Within rev-vdW-DF2, the band of the bend of OH bonded to Si (mixed with the motion of the slab's own bonds; the 3rd highest in wavenumber of 3 such; one mode per cell) at the reacting site before the step O-H* + SiMe3(NMe2) → O-SiMe2(NMe2)* + CH4 on a-SiO2 (4.1 OH/nm²) (cell area 1.5 nm²) (remark: such values missed their lab check in r2SCAN+rVV10; one small patch, and a learned potential made the glass; less sure, as it couples to atoms that were held) is found to have a harmonic wavenumber of 818 1/cm.

Within RPBE at r²SCAN's lattice, a tantalum-on-hafnium substitution neighboring a hydrogen interstitial defect in hafnium dioxide [Pca21, No. 29] (charge -3, C1 symmetry, local vibrational mode: the 2nd highest of 3) is found to have a harmonic wavenumber of 1287 1/cm.

The band of the rock of CH3 bonded to N (mixed with the antisymmetric deformation of CH3 bonded to N; the highest in wavenumber of 3 such; one mode per cell) at the reacting site after the step SiMe3(NMe2) → SiMe3* + NMe2* on β-Si3N4(0001) with no adsorbed species (cell area 1.5 nm²) was studied in rev-vdW-DF2 (remark: such values missed their lab check in r2SCAN+rVV10; the product may have lower forms), where its harmonic wavenumber equals 1273 1/cm.

The band of the bend of CH bonded to two C and W (mixed with the C-N stretch of NH bonded to C and two W; the 2nd highest in wavenumber of 7 such; 2 modes per cell) at the reacting site after the step aniline → NHPh* + H* (aniline dissociates at a bond to H) on bare tungsten (110) substrate (cell area 1.1 nm²) was studied in DFT (PBEsol) (remark: such values missed their lab check in r2SCAN+rVV10; the product may have lower forms), where its harmonic freq. (intensity-weighted avg.) equals 1080 1/cm.